Crystal	Space group	System	Method	Remark	Result
Mg₂Si₅O₁₂	P2/c, monoclinic	-	r2SCAN	without LO-TO splitting	highest phonon wavenumber at q = 0 (without LO–TO splitting) 1201 1/cm
In₄S₃	Pnnm, orthorhombic	temperature: 300, bands: hse06, carriers: electrons, doping: 19	perturbation theory (r2SCAN)	-	ε_∞ used in AMSET 9.9
Sr₉Y₂O₁₂	Cmmm, orthorhombic	-	r2SCAN+rVV10	-	density 4.90 g/cm3; energy above the convex hull of competing phases 53 meV atom⁻¹; energy of cohesion 5.81 eV atom⁻¹
Ca₁₁Fe₂N₁₀	Cm, monoclinic	-	r2SCAN	-	atomic volume 17.4 Å³ per atom
W₅B₄C	P4̄m2, tetragonal	-	r2SCAN	-	density 15.53 g/cm3; energy above the convex hull of competing phases 88 meV atom⁻¹; energy of cohesion 7.47 eV atom⁻¹; total DOS at the Fermi energy 0.35 per eV per atom
Sc₄ZrAu₅(401̄) surface	C2/m, monoclinic	-	r2SCAN	-	workfunction 3.55 eV
MgNi₃O₄	P4/mmm, tetragonal	-	Boltzmann equation in the hybrid HSE06	without scattering by spins	ratio of maximum to minimum directional lattice thermal conductivity at room temperature from the Boltzmann transport equation with HSE06 1.26; κ_L along the lowest-κ_L direction (HSE06, 300 K) 28.9 W/m-K; mean phonon thermal conductivity at room temperature from Boltzmann transport with the HSE06 hybrid functional 33.90 W/m-K
K₃CuO₃(100) surface	P1̄, triclinic	-	r2SCAN+U	-	surface energy 0.45 J m⁻²